Computed values

We ran RPBE//rev-vdW-DF2 on Ru(CH₂CHCHCH₂)* dissociation to Ru(CH₂CHCHCH)* + H* at the (10-11) surface of ruthenium and found that its forward barrier E_a,fwd, referenced to the adsorbed reactant is 0.42 eV.
When the dissociation of CHCHC* into CHCC* and H* on N-terminated ε-TaN(10-11) is calculated with r2SCAN+rVV10//rev-vdW-DF2 (remark: the same calculation in rev-vdW-DF2 missed its lab check; a much lower path may exist), the forward barrier E_a,fwd, referenced to the adsorbed reactant is 1.85 eV.